First-principles data

Formula	Theory	Energy relative to the initial configuration [eV]
Si: silicon with 3 O and 1 H added, in charge state +1, structure bd7bb4	PBEsol	-0.49